Calculated properties

| formula | symmetry | functional | formation energy [eV per atom] | experiment |
|---|---|---|---|---|
| Li5Ir2 | #127 | r²SCAN+rVV10 | -0.13 | - |
| samarium oxide fluoride | #166 | DFT-r2SCAN | -4.16 | - |
| LuReB2 | Pnma | DFT-r2SCAN | -0.66 | - |
| LaBeON | #24 | DFT-r2SCAN | -1.90 | - |
| Ga3SbSe2Br2 | #44 | r²SCAN+rVV10 | -0.64 | - |
| NaCu2Si | #166 | DFT-PBE | -0.05 | - |
| K2MoSe4 | #62 | r²SCAN+rVV10 | -0.94 | - |
| NaOs2P2 | #139 | DFT-r2SCAN | -0.42 | - |
| CsRbMoO4 | #156 | DFT-r2SCAN | -2.27 | - |
| CdIn2SnTe4 | #23 | r²SCAN+rVV10 | -0.29 | - |
| silver tetrathiotungstate | #121 | r²SCAN+rVV10 | -0.34 | - |
| CaPdBr6 | R-3 | r²SCAN+rVV10 | -0.96 | - |
| PbLa2S4 | P-4 | r²SCAN+rVV10 | -2.00 | - |
| BaMgGeBi | #139 | r²SCAN+rVV10 | -0.55 | - |
| calcium magnesium nitride | #164 | vdW-DF3-opt2 | -0.99 | - |
| monoclinic silver antimony disulfide | #15 | DFT-HSE06 | -0.25 | AgSbS2 (phase not stated): formation enthalpy = -103 kJ/mol (298 K, EMF) |
| Gd2SnS4 | #122 | r²SCAN+rVV10 | -1.78 | - |
| NaTlBa2Te4 | I-42m | DFT-r2SCAN | -1.30 | - |
| PtP2O7 | P21/c | DFT-r2SCAN | -1.77 | - |
| BaCu2As2 | P4/nmm | DFT-r2SCAN | -0.60 | - |
| Ca2InN | Cmcm | DFT-r2SCAN | -0.84 | - |
| CuHgSBr | #31 | r²SCAN+D4 | -0.33 | - |
| MgAl2S4 | R-3m | DFT-r2SCAN | -1.37 | - |
| Rb2BiPaO6 | Fm-3m | r²SCAN+rVV10 | -2.39 | - |
| Pb2Bi2Te5 | #164 | r²SCAN+rVV10 | -0.30 | formation enthalpy = -225 kJ/mol |
| NaTbMo2O8 | #82 | DFT-r2SCAN | -2.63 | - |
| Rh2MnAl | Fm-3m | DFT-r2SCAN | -0.85 | - |
| silver orthovanadate | #161 | DFT-r2SCAN | -1.23 | - |
| RaAsS3 | R-3m | r²SCAN+rVV10 | -1.10 | - |
| Ca2Pt2Ge | #15 | DFT-r2SCAN | -1.03 | - |
| ScMnRh2 | #225 | DFT-r2SCAN | -0.78 | - |
| ScSiTe3 | P-31m | r²SCAN+rVV10 | -0.80 | - |